Calculated properties

Calculations on the trigonal neodymium oxysulfide (01-11)/tetragonal InGaSb2(100) [zincblende (110)] heterojunction with r2SCAN+rVV10 with HSE06 band edges (remark: 4f levels left out) yield a band offset VBM(film) − VBM(substrate) of -2.34 eV and a band offset CBM(film) − CBM(substrate) of 1.44 eV.
With r2SCAN+rVV10, we obtain for F-43m CuI(110) on F-43m AlSb(110) (remark: not checked against measurements) a band offset VBM(film) − VBM(substrate) of -0.04 eV and a band offset CBM(film) − CBM(substrate) of 0.23 eV.